Calculated properties

[r2SCAN meta-GGA] tetragonal Nb5VSb2 in P-4m2: absorption cross section per unit volume of a small sphere in water from 400 to 700 nm = 10 μm²/μm³, absorption cross section per unit volume of a small sphere in water from 700 to 1350 nm = 3.6 μm²/μm³
[r2SCAN meta-GGA] tetragonal GdCo2B2C in I4/mmm: absorption cross section per unit volume of a small sphere in water from 400 to 700 nm = 16 μm²/μm³, absorption cross section per unit volume of a small sphere in water from 700 to 1350 nm = 4.7 μm²/μm³
[r2SCAN meta-GGA] TiMn2Co5 in I4/mmm: absorption cross section per unit volume of a small sphere in water from 400 to 700 nm = 11 μm²/μm³, absorption cross section per unit volume of a small sphere in water from 700 to 1350 nm = 3.7 μm²/μm³
[r2SCAN meta-GGA] monoclinic ordered AuIn0.5Ga0.5 in C2/m: absorption cross section per unit volume of a small sphere in water from 400 to 700 nm = 6.1 μm²/μm³, absorption cross section per unit volume of a small sphere in water from 700 to 1350 nm = 2.0 μm²/μm³